{"compound": "Ir3RuO8", "space_group": "#65", "system": "neutral point defect Va_{O} (site 2 of 3), 24-atom cell", "method": "PBE", "density of electronic states g(E) within roughly 0.4 eV on either side of the Fermi level [states/eV per atom]": 0.497}
{"compound": "MoTaS4", "space_group": "#164", "method": "rev-vdW-DF2", "remark": "doubtful: the average over energy may be far from the value at the Fermi level itself, and can even change the other way", "density of electronic states g(E) within roughly 0.4 eV on either side of the Fermi level [states/eV per atom]": 0.318}
{"compound": "WMoTe4", "space_group": "P21/m", "method": "SCAN", "density of electronic states g(E) within roughly 0.4 eV on either side of the Fermi level [states/eV per atom]": 0.282}
{"compound": "Hf2Zr2CN3", "space_group": "P-6m2", "method": "RPBE", "density of electronic states g(E) within roughly 0.4 eV on either side of the Fermi level [states/eV per atom]": 0.260}
{"compound": "Al5CuMoW", "space_group": "#123", "method": "r2SCAN+rVV10", "density of electronic states g(E) within roughly 0.4 eV on either side of the Fermi level [states/eV per atom]": 0.123}
{"compound": "Ga2Sr", "space_group": "#191", "system": "point defect Ta_{Sr}, 1 in 8", "method": "PBE", "density of electronic states g(E) within roughly 0.4 eV on either side of the Fermi level [states/eV per atom]": 0.437}
{"compound": "InAs", "space_group": "#119", "method": "RPBE+D3", "density of electronic states g(E) within roughly 0.4 eV on either side of the Fermi level [states/eV per atom]": 0.400}
{"compound": "TiTaN2", "space_group": "P-3m1", "system": "neutral Ti-on-Ta antisite, 36-atom cell", "method": "PBE", "density of electronic states g(E) within roughly 0.4 eV on either side of the Fermi level [states/eV per atom]": 0.545}
{"compound": "WSiC2", "space_group": "R3m", "system": "Cr substituting for W, 1 in 7", "method": "r2SCAN+rVV10", "remark": "doubtful: the cell isn't fully relaxed", "density of electronic states g(E) within roughly 0.4 eV on either side of the Fermi level [states/eV per atom]": 0.412, "total spin magnetic moment of the cell [μ_B]": 0.004, "maximum atom-resolved spin moment [μ_B]": 0.001}
{"compound": "RuMoV2", "space_group": "#225", "system": "neutral point defect Mo_{Ru}, 32-atom cell", "method": "WC", "density of electronic states g(E) within roughly 0.4 eV on either side of the Fermi level [states/eV per atom]": 0.598}
{"compound": "CuNiCo", "space_group": "#156", "system": "point defect Mn_{Cu}, 25% Mn", "method": "revTPSS", "density of electronic states g(E) within roughly 0.4 eV on either side of the Fermi level [states/eV per atom]": 0.976, "electron spin polarization in an energy window around E_F [%]": -58.54, "total spin magnetic moment of the cell [μ_B]": 12.52, "maximum atom-resolved spin moment [μ_B]": 3.328}
{"compound": "PtRhW6", "space_group": "#123", "system": "point defect Au_{Pt}, 1 in 4", "method": "PBEsol", "density of electronic states g(E) within roughly 0.4 eV on either side of the Fermi level [states/eV per atom]": 0.830}
{"compound": "PtCuAl4", "space_group": "R-3m", "method": "PBE", "density of electronic states g(E) within roughly 0.4 eV on either side of the Fermi level [states/eV per atom]": 0.346}
{"compound": "SbNbS4", "space_group": "#187", "method": "PBE+rVV10L", "density of electronic states g(E) within roughly 0.4 eV on either side of the Fermi level [states/eV per atom]": 0.557}
{"compound": "NiTiSi2", "space_group": "#47", "system": "point defect Nb_{Ti}, 1 in 8", "method": "PBEsol", "density of electronic states g(E) within roughly 0.4 eV on either side of the Fermi level [states/eV per atom]": 0.502}
{"compound": "MoSeTe", "space_group": "Pm", "system": "Sb substituting for Mo (next to 2 Mo, 2 Se and 4 Te), 25% Sb", "method": "LDA", "density of electronic states g(E) within roughly 0.4 eV on either side of the Fermi level [states/eV per atom]": 0.470}
{"compound": "CoPd2NiGe4", "space_group": "Pm", "method": "LDA", "density of electronic states g(E) within roughly 0.4 eV on either side of the Fermi level [states/eV per atom]": 0.333}
{"compound": "CrSr3N3", "space_group": "#176", "system": "point defect Fe_{Cr}, 1 in 4", "method": "r²SCAN", "density of electronic states g(E) within roughly 0.4 eV on either side of the Fermi level [states/eV per atom]": 0.203, "electron spin polarization in an energy window around E_F [%]": 15.56, "total spin magnetic moment of the cell [μ_B]": 2.082, "maximum atom-resolved spin moment [μ_B]": 2.041}
{"compound": "TaTiO4", "space_group": "#109", "system": "point defect Mn_{Ti}, 16.7% Mn", "method": "PBE", "density of electronic states g(E) within roughly 0.4 eV on either side of the Fermi level [states/eV per atom]": 0.349, "electron spin polarization in an energy window around E_F [%]": 60.27, "total spin magnetic moment of the cell [μ_B]": 8.97, "maximum atom-resolved spin moment [μ_B]": 3.934}
{"compound": "MgYAg", "space_group": "P31m", "system": "Cu substituting for Ag (9-fold site), 1 in 9", "method": "r²SCAN", "density of electronic states g(E) within roughly 0.4 eV on either side of the Fermi level [states/eV per atom]": 0.797}
{"compound": "Co2Ru", "space_group": "#164", "method": "LAK", "remark": "not the ground state", "density of electronic states g(E) within roughly 0.4 eV on either side of the Fermi level [states/eV per atom]": 0.722, "electron spin polarization in an energy window around E_F [%]": -26.19, "maximum atom-resolved spin moment [μ_B]": 2.023}
{"compound": "fluorite-type CoSi2", "method": "vdW-DF-cx", "density of electronic states g(E) within roughly 0.4 eV on either side of the Fermi level [states/eV per atom]": 0.365}
{"compound": "WTaS3Se", "space_group": "P3m1", "system": "neutral S-on-W antisite, 24-atom cell", "method": "PBE", "density of electronic states g(E) within roughly 0.4 eV on either side of the Fermi level [states/eV per atom]": 0.498}
{"compound": "Zr4HfC2N3", "space_group": "#8", "system": "neutral point defect H_{i}, 30-atom cell", "method": "AM05", "density of electronic states g(E) within roughly 0.4 eV on either side of the Fermi level [states/eV per atom]": 0.252}